Calculations on Ti₂Pd₃Pt₃ (space group No. 194) with GGA-PBEsol yield a phonon-limited resistivity at 300 K along the best direction of 18.98 μΩ cm, a ratio of the highest to the lowest resistivity by direction of 1.51, a phonon-limited resistivity at 77 K by Ziman's formula of 3.74 μΩ cm, a rise of the phonon-limited resistivity with temperature at 300 K of 0.363 % per K, a Drude lifetime of the electrons at 300 K of 34.6 fs and a plasma energy in PBEsol of 2.40 eV.

Calculations on Zr₂NbC₃ (space group No. 164) with r2SCAN meta-GGA yield a resistivity at 300 K of a square wire 8 nm wide in r2SCAN of 50.3 μΩ cm.

Calculations on Hf₂ZnN (space group No. 194) with Meep, on r2SCAN yield a wire-grid extinction ratio at 248 nm of 17.7 dB and a wire-grid transmittance at 248 nm of 43 %.

With r2SCAN meta-GGA, we obtain for CrB-type ZrAl (space group No. 63) a root-mean-square Fermi velocity of 5.12 10⁵ m/s, a plasma frequency along a of 6.06 eV, a plasma frequency along b of 3.34 eV and a plasma frequency along c of 3.56 eV.